DFT results

| Compound | Symmetry | Method | Result |
|---|---|---|---|
| CdHgSi2P4(110) slab | I-4, no. 82 | r2SCAN+rVV10 | surface energy 0.91 J/m2 |
| Pb3Mg4Na4 | Immm, no. 71 | r2SCAN | density 4.81 g/cm³; cohesive energy 1.99 eV/atom; states at Fermi level 0.07 per eV per atom |